DFT results

According to GGA-PBEsol, Sc2Nb2AlGa3Sb4 [Cm] has an average distance d_avg from Ga to the 6 nearest atoms of 2.815 Å and an average distance d_avg from Al to the 6 nearest atoms of 2.801 Å.

At the GGA-PBE level, Sc₂InGaAl₂N₆ [Amm2] shows an average distance d_avg from Ga to the 6 nearest atoms of 2.199 Å.

According to GGA-PBEsol, Li₃AlGa₂O₆ [C2/m] has an average distance d_avg from Ga to the 6 nearest atoms of 1.998 Å and an average distance d_avg from Al to the 6 nearest atoms of 1.931 Å.